DFT results

hexagonal VIr3 (0001) surface (space group P63/mmc), 6.5 Å thick film / hybrid DFT (HSE06) / work function φ: 5.5 eV
tetragonal Ta5Cu4Ge4 (101) surface (space group I4/m), 6.9 Å thick film / hybrid DFT (HSE06) / work function φ: 4.3 eV
hexagonal Au5Cu (10-10) surface (space group P-62m), 8.5 Å thick film / optB88-vdW / work function φ: 5.4 eV
tetragonal BaMgAgGe2 (100) surface (space group I-4m2), 6.8 Å thick film / r2SCAN+SOC / work function φ: 3.5 eV
trigonal Ta2CN (11-20) surface (space group P3m1), 9.7 Å thick film / DFT (LDA) / work function φ: 4.1 eV
orthorhombic La2IrPd (010) surface (space group Amm2), 7.9 Å thick film / DFT-PBEsol / work function φ: 2.8 eV
orthorhombic HfMoGe (001) surface (space group Pnma), 8.3 Å thick film / BEEF-vdW / work function φ: 4.5 eV
hexagonal MgCuP (10-10) surface (space group P63mc), 3.4 Å thick film / hybrid DFT (HSE06) / work function φ: 3.9 eV
orthorhombic Ti5Si (100) surface (space group Cmmm), 7.8 Å thick film / BEEF-vdW / work function φ: 4.0 eV
rhombohedral MnNiSTe (space group R3m), freestanding sheet, layer count 3 / DFT (r2SCAN) (remark: doubtful) / work function φ: 4.8 eV
hcp aluminum (10-11) surface (space group P63/mmc), 15.3 Å thick film / BLYP / work function φ: 3.5 eV [expt.: Al (Fm-3m): work function 4.1 eV (typical value)]
CaRhIrSn2 (space group P4/nmm), (100) surface, 4.4 Å film / DFT (LDA) / work function φ: 4.1 eV